Relaxed structures from a DFT study of a vacancy of N next to interstitial H in Si3N4 (P63/m)

They can include metastable forms and reference structures, such as a clean host or a free molecule. Learned potentials proposed many of the starting structures, and made any amorphous part.

A periodic cell (HN95Si72, charge -2), relaxed in HSE06:
168
Lattice="0 -13.173 0 11.4082 -6.5865 0 -3.8027 6.5865 11.6245" pbc="T T T"
Si 9.424 -8.129 0.434
N 8.625 -15.355 0.734
Si 5.414 -14.69 0.727
Si 10.034 -14.343 0.734
N 5.224 -12.967 0.723
N 8.978 -11.266 0.72
N 1.378 -11.205 0.731
Si -0.212 -10.508 0.723
Si 7.428 -10.491 0.709
N 0.01 -8.792 0.735
N 4.867 -8.762 0.721
N 7.71 -8.808 0.672
Si 1.602 -8.119 0.733
Si 6.331 -7.772 0.702
N 1.444 -6.403 0.744
N 9.062 -6.364 0.711
N 5.186 -4.627 0.725
Si 3.598 -3.912 0.728
N 3.839 -2.2 0.729
Si 2.432 -1.186 0.746
N 1.114 -2.256 0.775
N 10.393 -17.574 2.184
Si 7.825 -15.859 2.195
N 6.248 -15.135 2.183
N 2.411 -13.377 2.19
N 10.009 -13.392 2.19
Si 5.198 -12.009 2.166
Si 2.221 -11.656 2.18
Si 9.83 -11.658 2.175
N 3.814 -10.971 2.17
N 6.597 -10.987 2.167
Si 4.041 -9.255 2.169
N 2.443 -8.568 2.185
N 10.065 -8.508 2.186
N 6.234 -6.806 2.161
Si 9 -5.451 2.16
Si 1.384 -5.429 2.179
Si 6.029 -5.081 2.171
N 0.006 -4.396 2.203
N 2.803 -4.43 2.183
N 7.614 -4.396 2.185
Si 0.202 -2.655 2.177
Si 5.399 -14.686 3.63
Si 10.027 -14.332 3.648
N 5.216 -12.958 3.618
N 1.375 -11.2 3.629
N 8.98 -11.218 3.631
Si -0.212 -10.497 3.632
Si 7.407 -10.489 3.616
N 0.006 -8.781 3.64
N 7.619 -8.779 3.627
N 4.829 -8.746 3.63
Si 1.596 -8.106 3.63
Si 9.219 -8.093 3.592
Si 6.248 -7.739 3.62
N 1.413 -6.383 3.634
N 9.005 -6.367 3.637
N 5.184 -4.626 3.626
Si 3.598 -3.914 3.628
N 3.811 -2.195 3.626
Si 2.419 -1.161 3.636
N 8.625 -15.353 3.658
N 1.033 -2.19 3.653
Si 5.178 -11.998 5.062
Si 2.207 -11.647 5.083
N 3.795 -10.958 5.061
N 6.586 -10.983 5.069
Si 4.011 -9.246 5.078
N 2.423 -8.55 5.089
N -1.42 -6.801 5.105
N 6.203 -6.788 5.077
Si 1.377 -5.427 5.082
Si 8.975 -5.424 5.084
Si -1.594 -5.073 5.088
Si 6.012 -5.063 5.088
N -0.006 -4.391 5.093
N 2.787 -4.417 5.08
N 7.597 -4.38 5.101
Si 0.201 -2.668 5.084
Si 7.804 -2.661 5.126
N -1.378 -1.955 5.087
N 6.224 -1.949 5.086
N 2.385 -0.198 5.084
N -1.024 2.18 5.086
N 5.173 -12.929 6.505
N 1.361 -11.195 6.531
N 8.975 -11.211 6.54
Si -0.227 -10.496 6.543
Si 7.396 -10.49 6.525
N -0.017 -8.78 6.544
N 7.607 -8.776 6.525
N 4.811 -8.739 6.532
Si 1.571 -8.103 6.536
Si 9.196 -8.092 6.531
Si 6.229 -7.737 6.529
N 1.392 -6.381 6.532
N 9.001 -6.365 6.547
N 5.166 -4.625 6.539
Si 3.586 -3.902 6.536
N 1.01 -2.178 6.542
N 3.789 -2.187 6.506
Si 5.377 -1.481 6.543
Si 2.412 -1.152 6.535
N 8.594 -15.351 6.593
Si -1.414 -7.753 6.569
N 3.777 -10.941 7.95
Si 5.162 -11.982 7.961
N 6.583 -10.975 7.971
Si 3.994 -9.238 7.983
N 2.406 -8.54 7.992
N -1.431 -6.804 8.021
N 6.213 -6.8 7.985
Si 1.37 -5.435 7.987
Si -1.602 -5.081 7.999
Si 5.998 -5.074 8.001
N -0.013 -4.397 7.992
N 2.77 -4.424 7.976
N 7.575 -4.369 8.026
Si 0.201 -2.678 7.99
N -1.383 -1.974 7.985
N 6.186 -1.87 7.973
N 2.371 -0.195 7.98
Si -2.451 1.176 8.005
Si 2.202 1.528 7.985
N -1.03 2.178 7.998
Si 7.72 -2.621 8.085
Si 7.392 -10.502 9.437
N 4.815 -8.76 9.435
N 7.614 -8.788 9.436
Si 1.56 -8.105 9.448
Si 6.229 -7.755 9.438
N 1.395 -6.38 9.442
N 5.124 -4.719 9.447
Si 3.583 -3.921 9.434
N 0.998 -2.166 9.439
N 3.762 -2.223 9.368
Si -2.205 -1.522 9.444
Si 2.425 -1.168 9.425
N -2.377 0.198 9.443
N 5.156 0.282 9.391
N 1.374 1.975 9.442
N -0.034 -8.784 9.456
Si -1.451 -7.761 9.491
N -2.432 -4.626 9.451
Si -0.218 2.67 9.453
N -2.892 4.47 9.55
Si 5.37 -1.48 9.588
H 6.32 -2.83 9.99
Si 5.181 -12.026 10.881
N 3.796 -10.967 10.899
N 6.586 -10.983 10.888
Si 4.013 -9.262 10.897
N 2.432 -8.544 10.888
N -1.397 -6.793 10.929
N 6.199 -6.835 10.898
Si 1.383 -5.43 10.896
Si -1.588 -5.076 10.906
Si 6.028 -5.107 10.894
N 7.623 -4.479 10.947
N 0.001 -4.389 10.9
N 2.779 -4.417 10.894
Si 0.228 -2.672 10.902
N -1.368 -1.978 10.902
N 2.415 -0.215 10.882
Si -2.404 1.134 10.912
Si 2.218 1.509 10.894
N -0.994 2.145 10.904
Si 7.589 -2.7 11.031

A periodic cell (HN95Si72, charge -3, net moment 1 μB), relaxed in HSE06:
168
Lattice="0 -13.173 0 11.4082 -6.5865 0 -3.8027 6.5865 11.6245" pbc="T T T"
Si 9.349 -8.186 0.611
N 8.633 -15.361 0.728
Si 5.401 -14.691 0.713
Si 10.03 -14.327 0.724
N 5.22 -12.963 0.721
N 8.948 -11.259 0.731
N 1.375 -11.208 0.726
Si -0.214 -10.505 0.725
Si 7.398 -10.496 0.727
N 0.007 -8.783 0.733
N 4.836 -8.752 0.726
Si 1.59 -8.079 0.723
Si 6.29 -7.763 0.727
N 1.395 -6.362 0.722
N 5.181 -4.62 0.724
Si 3.583 -3.908 0.718
N 3.824 -2.196 0.723
Si 2.396 -1.19 0.725
N 7.635 -8.811 0.763
N 9.01 -6.389 0.753
N 1.061 -2.212 0.759
Si 0.189 -2.651 2.145
N 10.389 -17.579 2.188
Si 7.821 -15.852 2.18
N 6.241 -15.131 2.167
N 2.42 -13.372 2.183
N 10.001 -13.383 2.183
Si 5.179 -12.012 2.172
Si 2.214 -11.66 2.176
Si 9.815 -11.647 2.172
N 3.801 -10.965 2.173
N 6.578 -10.998 2.187
Si 4.02 -9.249 2.169
N 2.432 -8.541 2.177
N 6.201 -6.794 2.181
Si 8.985 -5.45 2.176
Si 1.366 -5.416 2.171
Si 6.017 -5.07 2.175
N -0.011 -4.389 2.206
N 2.796 -4.43 2.18
N 7.604 -4.388 2.193
N 10.031 -8.54 2.273
N 8.627 -15.348 3.633
Si 5.39 -14.687 3.612
Si 10.027 -14.327 3.633
N 5.204 -12.96 3.624
N 1.376 -11.199 3.631
N 8.967 -11.219 3.637
Si -0.212 -10.498 3.634
Si 7.394 -10.491 3.63
N 0.004 -8.78 3.638
N 4.818 -8.75 3.63
Si 1.591 -8.096 3.629
Si 6.231 -7.737 3.633
N 1.405 -6.375 3.631
N 5.176 -4.618 3.631
Si 3.589 -3.911 3.625
N 1.021 -2.185 3.646
N 3.802 -2.195 3.618
Si 2.409 -1.162 3.623
N 7.599 -8.779 3.669
Si 9.197 -8.094 3.656
N 8.994 -6.366 3.659
N 6.225 -1.956 5.05
Si 5.179 -12.011 5.079
Si 2.21 -11.655 5.083
N 3.798 -10.968 5.071
N 6.583 -10.991 5.086
Si 4.013 -9.255 5.08
N 2.429 -8.547 5.083
N -1.404 -6.793 5.088
N 6.191 -6.787 5.088
Si 1.374 -5.424 5.081
Si 8.976 -5.42 5.098
Si -1.595 -5.068 5.085
Si 6.01 -5.059 5.089
N -0.007 -4.386 5.098
N 2.783 -4.415 5.081
N 7.597 -4.378 5.09
Si 0.203 -2.663 5.084
Si 7.809 -2.66 5.094
N -1.381 -1.959 5.125
N 2.388 -0.203 5.082
N -1.016 2.175 5.091
N 8.629 -15.354 6.531
N 5.191 -12.954 6.517
N 1.379 -11.202 6.538
N 8.977 -11.206 6.54
Si -0.211 -10.5 6.547
Si 7.393 -10.495 6.542
N 0.005 -8.784 6.537
N 4.824 -8.759 6.532
Si 1.59 -8.102 6.539
Si -1.39 -7.749 6.548
Si 6.228 -7.736 6.542
N 1.406 -6.378 6.533
N 5.164 -4.627 6.538
Si 3.588 -3.906 6.537
N 1.013 -2.17 6.545
N 3.794 -2.194 6.501
Si 5.392 -1.51 6.518
Si 2.422 -1.155 6.537
N 7.607 -8.777 6.552
Si 9.197 -8.092 6.563
N 9.005 -6.369 6.552
N 6.228 -1.952 7.9
Si 5.184 -12.037 7.998
N 3.802 -10.976 7.975
N 6.585 -10.991 7.987
Si 4.019 -9.268 7.988
N 2.44 -8.545 7.985
N -1.377 -6.787 7.987
N 6.195 -6.794 7.991
Si 1.376 -5.428 7.989
Si -1.589 -5.075 7.995
Si 6.012 -5.057 8.002
N -0.003 -4.381 7.995
N 2.775 -4.414 7.981
N 7.594 -4.386 7.975
Si 0.216 -2.663 8.004
Si 7.794 -2.648 8.032
N -1.371 -1.954 8.013
N 2.397 -0.209 7.989
Si -2.438 1.174 8.009
Si 2.215 1.514 7.997
N -1.005 2.158 7.992
Si 7.392 -10.504 9.45
N 0.023 -8.783 9.441
N 4.83 -8.774 9.438
N 7.612 -8.782 9.449
Si 1.6 -8.105 9.444
Si -1.405 -7.776 9.446
Si 6.228 -7.739 9.45
N 1.418 -6.378 9.44
N 5.145 -4.671 9.444
N -2.428 -4.624 9.445
Si 3.594 -3.909 9.442
N 1.033 -2.167 9.448
N 3.831 -2.225 9.407
Si 2.486 -1.177 9.443
N 5.207 0.197 9.421
N 1.38 1.966 9.447
N -2.74 4.376 9.416
Si -2.212 -1.491 9.462
N -2.408 0.226 9.458
Si -0.218 2.679 9.454
Si 5.545 -1.6 9.563
N 3.815 -10.997 10.897
N 6.579 -10.988 10.9
Si 4.029 -9.288 10.896
N 2.452 -8.551 10.891
N -1.369 -6.802 10.898
N 6.185 -6.804 10.899
Si 1.378 -5.426 10.893
Si -1.592 -5.093 10.898
Si 6.036 -5.049 10.899
N -0.005 -4.385 10.896
N 2.773 -4.41 10.896
N 7.56 -4.345 10.902
Si 0.222 -2.665 10.899
Si 7.387 -2.294 10.9
N -1.366 -1.955 10.905
H 7.302 -0.731 10.898
N 2.416 -0.22 10.898
Si 5.201 1.087 10.899
Si -2.492 1.242 10.901
Si 2.224 1.504 10.898
N -1.004 2.154 10.898
